Computed values

GGA-PBEsol run on AgAuCa₄N₂ in Amm2, (010) slab, 5.3 Å thin film finished: γ_surf = 1.23 J m⁻²